Crystal, System, Functional, Remark, Result
gas-phase ligand-exchange reaction Ti(N(CH₃)₂)4 + BCl₃ → Ti(N(CH₃)₂)3Cl + BCl₂N(CH₃)₂, -, ωB97X-D3(BJ), -, reaction entropy at 298 K and 1 bar 0.3 J/(mol K); zero-point contribution to the reaction enthalpy 9.3 kJ/mol
silylation Ta((CH₃)₃CN)(N(CH₃)₂)3 + SiH₂Cl₂ → Ta((CH₃)₃CN)(N(CH₃)₂)2(SiHCl₂) + HN(CH₃)₂ in the gas phase, -, ωB97X-D3(BJ), -, reaction entropy at 298 K and 1 bar 22.1 J/(mol K); zero-point contribution to the reaction enthalpy 8.4 kJ/mol
gas-phase ligand exchange between Ga(CH₃)₃ and SiF₄ to form Ga(CH₃)₂F and SiF₃CH₃, -, ωB97X-D3(BJ), -, reaction entropy at 298 K and 1 bar 19.0 J/(mol K); zero-point contribution to the reaction enthalpy 1.8 kJ/mol
the gas-phase protolysis NbH2F3 + H2 → NbH3F2 + HF, -, ωB97X-D3(BJ), -, reaction entropy at 298 K and 1 bar 22.5 J/(mol K); zero-point contribution to the reaction enthalpy 8.9 kJ/mol
the gas-phase reaction MoO2Br2 + Si(CH3)(OSiH3)3 → MoO2(CH3)Br + SiBr(OSiH3)3, second reactant: a molecular model of a methyl; surface modeled: a low-k organosilicate, ωB97X-D3(BJ), -, reaction entropy at 298 K and 1 bar 21.5 J/(mol K)
the gas-phase ligand exchange Ta(CH3)3Cl2 + Ga(CH3)3 → Ta(CH3)4Cl + Ga(CH3)2Cl, -, ωB97X-D3(BJ), -, reaction entropy at 298 K and 1 bar 18.2 J/(mol K); zero-point contribution to the reaction enthalpy -1.3 kJ/mol
MoH(O)₂Br + H₂ → MoH₂(O)₂ + HBr (gas-phase protonolysis), -, ωB97X-D3(BJ), -, reaction entropy at 298 K and 1 bar 16.8 J/(mol K); zero-point contribution to the reaction enthalpy 4.9 kJ/mol
gas-phase protolysis MgCp2 + CH3OH → Mg(CH3O)Cp + CpH, -, ωB97X-D3(BJ), -, reaction entropy at 298 K and 1 bar 28.9 J/(mol K); zero-point contribution to the reaction enthalpy -3.1 kJ/mol
Al(CH₃)ClF + HF → AlClF₂ + CH₄ (gas-phase protonolysis), -, ωB97X-D3(BJ), -, reaction entropy at 298 K and 1 bar -17.8 J/(mol K); zero-point contribution to the reaction enthalpy 6.2 kJ/mol
gas-phase ligand exchange Ti(N(CH3)2)2Cl2 + Al(CH3)3 → Ti(N(CH3)2)2(CH3)Cl + Al(CH3)2Cl, -, ωB97X-D3(BJ), -, reaction entropy at 298 K and 1 bar 6.6 J/(mol K); zero-point contribution to the reaction enthalpy -0.2 kJ/mol
gas-phase ligand exchange Sc(Me-amd)Cp2 + Si2H6 → ScHCp2 + CH3NC(CH3)N(CH3)SiH2SiH3, "Me-amd: N,N'-dimethylacetamidinate", ωB97X-D3(BJ), -, reaction entropy at 298 K and 1 bar 12.9 J/(mol K); zero-point contribution to the reaction enthalpy 0.8 kJ/mol
gas-phase protolysis TaH2(CH3O)Cp2 + CH3OH → TaH(CH3O)2Cp2 + H2, -, ωB97X-D3(BJ), -, reaction entropy at 298 K and 1 bar -52.0 J/(mol K); zero-point contribution to the reaction enthalpy -17.1 kJ/mol
gas-phase ligand exchange between ReCl₅ and SiH₂I₂ to form ReCl₄I and SiH₂ClI, -, ωB97X-D3(BJ), -, reaction entropy at 298 K and 1 bar 13.5 J/(mol K); zero-point contribution to the reaction enthalpy 0.3 kJ/mol
gas-phase protolysis Ti(CH3)2Cp2 + HCOOH → Ti(HCOO)(CH3)2Cp + CpH, -, ωB97X-D3(BJ), -, reaction entropy at 298 K and 1 bar 23.6 J/(mol K); zero-point contribution to the reaction enthalpy -9.7 kJ/mol
the gas-phase ligand exchange SiH(N(CH3)2)3 + Si2H6 → SiH2(N(CH3)2)2 + CH3N(CH3)SiH2SiH3, -, ωB97X-D3(BJ), -, reaction entropy at 298 K and 1 bar 36.1 J/(mol K); zero-point contribution to the reaction enthalpy 1.8 kJ/mol
the gas-phase protolysis W(OH)2Cl3 + H2O → W(OH)3Cl2 + HCl, -, ωB97X-D3(BJ), -, reaction entropy at 298 K and 1 bar -6.8 J/(mol K); zero-point contribution to the reaction enthalpy -5.2 kJ/mol
vapor-phase SiHCl insertion into a bond of ZrCl₄ producing Zr(SiHCl₂)Cl₃, -, ωB97X-D3(BJ), the bond is only partly broken in the product, reaction entropy at 298 K and 1 bar -150.1 J/(mol K); zero-point contribution to the reaction enthalpy 9.4 kJ/mol
gas-phase insertion WH2Cp2 + SiHCl → WH(SiH2Cl)Cp2, -, ωB97X-D3(BJ), -, reaction entropy at 298 K and 1 bar -176.6 J/(mol K); zero-point contribution to the reaction enthalpy 12.3 kJ/mol
gas-phase silylation reaction NiCl₂ + SiHCl₃ → Ni(SiCl₃)Cl + HCl, -, ωB97X-D3(BJ), an atom bridges the metal and another atom in the product, reaction entropy at 298 K and 1 bar -11.5 J/(mol K); zero-point contribution to the reaction enthalpy -5.2 kJ/mol
gas-phase ligand exchange MoHCp(CO)3 + Al(CH3)3 → Mo(CH3)Cp(CO)3 + AlH(CH3)2, -, ωB97X-D3(BJ), -, reaction entropy at 298 K and 1 bar -6.9 J/(mol K); zero-point contribution to the reaction enthalpy 2.6 kJ/mol
"abstraction reaction of Al(CH₃CH(CH₃)O)(CH₃)₂ with H in the gas phase, yielding Al(CH₃CH(CH₂)O)(CH₃)₂ and H₂", -, ωB97X-D3(BJ), -, reaction entropy at 298 K and 1 bar 16.3 J/(mol K); zero-point contribution to the reaction enthalpy -12.6 kJ/mol
formation of MoO(OH)Br₂F from MoO₂Br₂ and HF via gas-phase addition, -, ωB97X-D3(BJ), -, reaction entropy at 298 K and 1 bar -134.2 J/(mol K); zero-point contribution to the reaction enthalpy 8.4 kJ/mol
Sn(CH₃)Cl₃ + HCl → SnCl₄ + CH₄ (gas-phase protonolysis), -, ωB97X-D3(BJ), -, reaction entropy at 298 K and 1 bar -22.9 J/(mol K); zero-point contribution to the reaction enthalpy 7.4 kJ/mol
abstraction reaction Ru(cymene)(chd) + CH₃ -> Ru(cyclo[C(CH(CH₂)(CH₃))CHCHC(CH₃)CHCH])(chd) + CH₄ (gas phase), "chd: 1,3-cyclohexadiene, cymene: p-cymene", ωB97X-D3(BJ), -, reaction entropy at 298 K and 1 bar 0.2 J/(mol K); zero-point contribution to the reaction enthalpy 0.2 kJ/mol
the gas-phase reaction Mg(Me-amd)2 + H2O → Mg(OH)(Me-amd) + HMe-amd, "Me-amd: N,N'-dimethylacetamidinato", PBE0-D3(BJ), not checked against measurements, reaction entropy at 298 K and 1 bar 58 J/(mol K)
the gas-phase protolysis AlH(CH3)2 + PH3 → AlH(CH3)(PH2) + CH4, -, ωB97X-D3(BJ), -, reaction entropy at 298 K and 1 bar -7.7 J/(mol K); zero-point contribution to the reaction enthalpy 7.7 kJ/mol
Ti(CH₃)(NH₂)Cl₂ + NH₃ → Ti(CH₃)(NH₂)₂Cl + HCl (gas-phase protonolysis), -, ωB97X-D3(BJ), -, reaction entropy at 298 K and 1 bar 6.4 J/(mol K); zero-point contribution to the reaction enthalpy -11.6 kJ/mol
W(CH₃)₆ + HCl → W(CH₃)₅Cl + CH₄ (gas-phase protonolysis), -, ωB97X-D3(BJ), -, reaction entropy at 298 K and 1 bar -3.5 J/(mol K); zero-point contribution to the reaction enthalpy 11.2 kJ/mol